DFT results

r2SCAN on r2SCAN+rVV10 geometries run on p(2×2) asymmetric-dimer reconstruction of clean Si(100), surface Si atom (bonded to 3 Si, and to C of the adsorbate; 0.2 Å below the adsorbate-free surface's top heavy atom) beside reacted AlMe2Cl (split into CH3AlCl (on Si) and CH3 (on Si)), adsorption density 0.85 nm⁻² (remark: other products may be lower) finished: ground-state Bader charge of Si = 0.84 e, Bader charge on Si in the core-hole state, including the charge of the hole = -0.60 e